At the r²SCAN level, L12 Ni3Sn (space group #221) shows a crystal density of 9.76 g/cm³, an E_compound − E_competing phases of 8 meV per atom, a cohesive energy (E_coh) of 4.40 eV per atom and a D(EF) of 0.54 per eV per atom.
According to r²SCANh, Cu2MgSiSe3S (space group #8) has a computed E_gap of 2.18 eV.
At the an optimally tuned hybrid (PBE-based, with a spin-orbit correction) level, AlNbBr8 (space group #63) shows an excess of the minimum direct energy gap over Eg as predicted by the optimally tuned hybrid of 0.06 eV.
According to r²SCAN+rVV10, Bi2TeSe5 (space group #63) has a total magnetic moment per atom of 0.00 μ_B/atom.
According to HSE06, CsNbN2 (space group #227) has a computed smallest direct gap of 2.61 eV and a computed band-gap energy (incl. SOC) of 2.59 eV.
According to r²SCAN+rVV10, Sc4HfN4 (space group #166) has an equilibrium crystal shape (ECS) elongation of 1, an equilibrium morphology flatness of 1.15, a fractional area of the dominant set of symmetry-equivalent faces on the Wulff polyhedron of 77.1 %, a weighted surface energy γ̄ (Wulff shape) of 1.67 J m-2 and an E_form (5 nm NP) of -1.787 eV per atom.
According to r²SCAN, Ba24Bi15O60(NO4) (space group #160) has a formation energy of -1.89 eV per atom.
According to r²SCAN, Mg6VO8 (space group #225) has a crystal density of 3.64 g/cm³, an E_compound − E_competing phases of 27 meV per atom and a cohesive energy (E_coh) of 5.40 eV per atom.
According to r²SCAN, BaSrLa4Be2O10 (space group #4) has a computed E_gap of 4.23 eV.
According to the study of adsorption in HSE06+D4 (starting from r²SCAN+rVV10's structures), the (131) surface plane of Ba4P2O (space group #64) has an E_ads of CO (HSE06+D4) of -1.08 eV.
At the r²SCAN+U level, Sr15Cu8ScO24 (space group #5) shows a largest atom-resolved magnetic moment of 0.54 μB, a net magnetization of 0.02 T and a ferromagnetic stabilization energy relative to the lowest competing magnetic order of -133 meV per magnetic atom.
According to r²SCAN+D4, Bi4SiSe7 (space group #164) has a G of 21 GPa and a Young modulus of 53 GPa.
According to the study of adsorption in HSE06+D4 (starting from r²SCAN's structures), the (130) surface plane of Hf4NiN2 (space group #63) has an adsorption energy ΔE_H calculated with HSE06+D4 of -1.35 eV.
According to r²SCAN, the (101) surface plane of Sc2Zr3Ge4 (space group #62) has an electron work function of 4.06 eV.
At the G0W0 with spin-orbit coupling level, Ca6HfO8 (space group #225) shows a computed E_gap of 6.94 eV.
At the r²SCAN level, Os3PtAl4 (space group #47) shows a formation energy of -0.66 eV per atom.